First-principles data

Calculations on H at an interstitial site in amorphous In-Ga-Sn oxide (In:Ga:Sn = 4:1:1 at. ratio) (155-atom supercell, sample 5) with HSE06 (relaxed in HSE06) (remark: a learned potential made the glass; not checked against measurements; the RPA puts such levels lower in energy) yield a depth of the (+1/-1) level below the conduction band edge with each charge state at its most stable site and only the hydride counted at -1 of -1.41 eV and a depth of the thermodynamic transition level ε(+1/-1) below the CBM, using the most stable site for each charge of -1.10 eV.

Calculations on oxygen interstitial defect in a-Ga-Zn-O, Ga/Zn = 1/2 (site mean) with r2SCAN (remark: a learned potential made the glass; not checked against measurements, and a related check on crystals missed; the RPA puts such levels lower in energy) yield a (0/-2) CTL below the CBM of 1.11 eV.

Calculations on substitutional N on the O site in amorphous Ga-Zn-O (Ga:Zn = 5:1) (at the oxygen site bound to gallium at 1.81 and 1.92 Å and to zinc at 2.02 Å before defect formation) with DD-PBE0 (remark: a learned potential made the glass; not checked against measurements, and a related check on crystals missed; one site in one model) yield a (+1/-1) CTL below the CBM of 2.11 eV and a (+1/-1) CTL above the VBM of 2.60 eV.

With HISS, we obtain for O at an interstitial site in low-density amorphous InGaZnO$_{4}$, ρ = 4.75 g cm⁻³ (site stable as a peroxide at charge 0, O coordinated by Zn (1.96 Å) and Ga (2.13 Å), its partner O by Zn (2.02 Å) and In (2.16 Å)) (remark: a learned potential made the glass; not checked against measurements, and a related check on crystals missed; a single hole may be bound too weakly; one site in one model; a lower form of another sort isn't counted) a (-1/-2) CTL below the CBM of 1.90 eV and a (-1/-2) CTL above the VBM of 1.69 eV.

Calculations on interstitial O in amorphous In-Zn oxide (In:Zn = 5:1) (at a site where it rests at charge 0 as a peroxide ion, with O bonded to Zn at 1.95 Å, In at 2.36 Å, and O bonded to Zn at 2.12 Å, In at 2.15 Å) with r2SCAN (remark: a learned potential made the glass; not checked against measurements, and a related check on crystals missed; a single hole may be bound too weakly; one site in one model; includes a lasting rearrangement of the glass) yield a (0/-1) CTL below the CBM of 0.20 eV, a (-1/-2) CTL below the CBM of 0.58 eV, a (0/-1) CTL above the VBM of 0.69 eV and a (-1/-2) CTL above the VBM of 0.32 eV.

Calculations on Cd on B's site beside a vacancy of N in free-standing monolayer h-BN with r2SCAN+rVV10 (remark: the electrons may not be bound; the conduction band edge is a weakly bound state; such values missed their lab check) yield a (-1/-2) CTL below the CBM of -0.79 eV.

With HSE06 (relaxed in HSE06), we obtain for O-site vacancy in amorphous quaternary In–Ga–Zn–O, In:Ga:Zn = 5:1:6 (site mean) (remark: a learned potential made the glass; not checked against measurements; the RPA puts such levels lower in energy; leaves out sites that trap nothing, so probably too deep for the whole film; some of its traps are shallow in r2SCAN, and may ionise in a larger cell) a (+2/0) CTL below the CBM of -0.16 eV and a depth of the +2/0 charge-transition level below the conduction-band minimum, same site for both charge states of -0.05 eV.

With HSE06 (relaxed in HSE06), we obtain for oxygen interstitial defect in a-In-Zn-O, In/Zn = 2/1 (at a site where it rests at charge 0 as a peroxide ion, with O bonded to In at 2.16 Å, In at 2.36 Å, In at 2.43 Å, In at 2.57 Å, and O bonded to In at 2.20 Å, In at 2.31 Å) (remark: a learned potential made the glass; not checked against measurements, and a related check on crystals missed; one site in one model; a lower form of another sort isn't counted) a (-1/-2) CTL below the CBM of 1.10 eV and a (-1/-2) CTL above the VBM of 0.90 eV.

With r2SCAN, we obtain for hydrogen interstitial defect in a-In-Mg-O, In/Mg = 5/1 (145-atom supercell, sample 5) (remark: a learned potential made the glass; not checked against measurements; the RPA puts such levels lower in energy) a depth of the (+1/-1) level below the conduction band edge with each charge state at its most stable site and only the hydride counted at -1 of -1.30 eV.

With r2SCAN, we obtain for V_O in amorphous Ga-Zn-O (Ga:Zn = 2:1 at. ratio) (site mean) (remark: a learned potential made the glass; not checked against measurements; the RPA puts such levels lower in energy) a +2/0 defect level depth below the conduction band edge (positive = below E$_{C}$), after any hop to a lower-energy site in each charge state of 0.06 eV.

Calculations on interstitial H in amorphous In-Si oxide (In:Si = 14:1) (152-atom sample no. 1) with r2SCAN (remark: a learned potential made the glass; not checked against measurements; the RPA puts such levels lower in energy) yield a depth of the (+1/-1) level below the conduction band edge with each charge state at its most stable site and only the hydride counted at -1 of -1.39 eV and a depth of the thermodynamic transition level ε(+1/-1) below the CBM, using the most stable site for each charge of -1.39 eV.

With DD-PBE0, we obtain for self-trapped holes (a peroxide at charge +2) in amorphous In-Ga-Zn oxide (In:Ga:Zn = 1:1:2) (spread over atoms within a few Å of an O site at the valence-band edge, originally coordinated by Zn at 1.95 Å, Zn at 2.02 Å, In at 2.12 Å and In at 2.35 Å) (remark: a learned potential made the glass; not checked against measurements, and a related check on crystals missed; one site in one model) a (+2/0) CTL below the CBM of 2.09 eV and a (+2/0) CTL above the VBM of 1.50 eV.

Calculations on O at an interstitial site in amorphous In-Ga-Zn oxide (In:Ga:Zn = 1:2:1 at. ratio) (at a site where it rests at charge 0 as a peroxide ion, with O bonded to Ga at 1.93 Å, Zn at 1.99 Å, and O bonded to Ga at 1.84 Å) with HSE06 (remark: a learned potential made the glass; not checked against measurements, and a related check on crystals missed; a single hole may be bound too weakly; one site in one model) yield a (0/-1) CTL below the CBM of 0.81 eV, a (-1/-2) CTL below the CBM of 1.52 eV, a (0/-1) CTL above the VBM of 2.06 eV and a (-1/-2) CTL above the VBM of 1.34 eV.

With HISS, we obtain for H at an interstitial site in amorphous In-Al-Zn oxide (In:Al:Zn = 3:1:2 at. ratio) (average over samples) (remark: a learned potential made the glass; not checked against measurements; some of its traps are shallow in r2SCAN, and may ionise in a larger cell) a depth of the thermodynamic transition level ε(+1/-1) below the CBM, using the most stable site for each charge of -0.28 eV.